Simulation summary

Crystal  Space group  Method  Result
CoAgAl6  R3m  SevenNet-0 (machine-learned potential)  shear modulus (Hill average) 28.26 GPa; Young's modulus (Hill average) 76.50 GPa; elastic constant C11 146.9 GPa; elastic constant C12 84.20 GPa; elastic constant C13 58.23 GPa; elastic constant C33 108.0 GPa
Pb2GeTe3  Immm  PET-MAD-S 1.6 (machine-learned potential)  shear modulus (Hill average) 22.42 GPa; Young's modulus (Hill average) 56.74 GPa; Poisson's ratio (Hill average) 0.266; longitudinal speed of sound in a polycrystal 3.075 km/s; transverse speed of sound in a polycrystal 1.737 km/s; elastic Debye temperature 180.4 K